Computed values

| Crystal | Symmetry | Case | Theory | Remark | Calculated energy gap [eV] | measured |
|---|---|---|---|---|---|---|
| TaAl<sub>2</sub> | Cmmm | - | HSE06 | - | 0.00 | - |
| LaTlOSe<sub>2</sub> | Aem2 | on the lattice of LaInOSe2 | PBE0 | - | 2.18 | - |
| HfReSn<sub>2</sub>S<sub>8</sub> | C2/m | - | HSEsol+SOC | - | 0.00 | - |
| Ba2Sc2O5 | P4/mmm | at 3 GPa | PBEsol | - | 1.60 | - |
| K2Pb2O3 | I213 | - | GW (G₀W₀@r2SCAN) | - | 2.66 | - |
| Mn<sub>3</sub>Pb | Fm-3m | - | HISS | not the ground state | 0.00 | - |
| GeBr<sub>4</sub> | I-42m | - | rev-vdW-DF2 | - | 2.57 | - |
| Ca<sub>3</sub>Cd<sub>2</sub>Cu<sub>2</sub>As<sub>4</sub> | P-3m1 | - | DSH | - | 0.97 | - |
| Zr<sub>2</sub>MoCu | P4/mmm | - | r2SCAN | - | 0.00 | - |
| V<sub>7</sub>Pt | Im-3m | - | PBEsol | - | 0.00 | - |
| Ba<sub>3</sub>GaO | Pm-3m | on the lattice of Ca3GaO | PBEsol | - | 0.00 | - |
| CaSe | R3m | - | MS-PBEl | - | 2.69 | CaSe (phase not stated): band gap 3.85 eV (2 K, indirect, X-Γ) |
| ScInAl<sub>2</sub>N<sub>4</sub> | C2/m | -1% biaxial strain in the (001) plane | TASK | - | 2.79 | - |
| MgGa<sub>2</sub>O<sub>4</sub> | Cmcm | on the lattice of MgAl2O4 | LDA | - | 3.81 | - |
| Ga5P4As | I-4m2 | - | r2SCAN+rVV10 | - | 1.70 | GaP0.8As0.2 (alloy, F-43m): band gap 2.06 eV (polycrystal, indirect, photovoltaic and luminescence) |
| K2NiF4-type Ba<sub>2</sub>SnO<sub>4</sub> | - | +4.5% uniaxial strain along [100] | GLLB-SC | - | 4.99 | - |
| BaRhSbO6 | P312 | - | HISS | - | 2.42 | - |
| CsPO<sub>3</sub> | Immm | - | HSE06 | - | 6.49 | - |
| MAX-phase Nb<sub>2</sub>GeC | - | on the lattice of Nb2AuC | HSE06 | - | 0.00 | unstrained Nb2GeC (P63/mmc): band gap 0 eV (a metal, no gap) |
| TiNb2Ni3 | P4/mmm | - | PBEsol | - | 0.00 | - |
| ordered Si<sub>0.5</sub>Ge<sub>0.5</sub> | P-4m2 | +2% uniaxial strain along [100] | LDA | doubtful: the gap is so narrow that the bands may be crossed or inverted | 0.11 | Si0.5Ge0.5 (alloy, amorphous): optical gap 1.45 eV (film, hydrogenated a-Si,Ge:H, about 50 at.% Ge, glow discharge, Tauc plot) |
| In2GaAl3As6 | P31m | - | HSE06 | - | 1.56 | - |
| TaMoAs2 | Imm2 | - | AM05 | - | 0.00 | - |
| InAl<sub>2</sub>N<sub>3</sub> | Imm2 | -0.5% biaxial strain in the (010) plane | HSEsol | - | 2.90 | - |